DFT results

With r²SCAN+rVV10, we obtain for triclinic Cu4In3AlSe8 (space group P1) a shear modulus of 25 GPa and an E-modulus of 66 GPa.
With r²SCAN, we obtain for monoclinic Y7Al24WO48 (space group C2) a shear modulus of 89 GPa and an E-modulus of 227 GPa.
Calculations on hexagonal Zr6NiSb2 (space group P-62m) with r²SCAN yield a shear modulus of 67 GPa and an E-modulus of 170 GPa.
Calculations on orthorhombic InGa2AlO6 (space group Pna2_1) with r²SCAN yield a shear modulus of 54 GPa and an E-modulus of 140 GPa.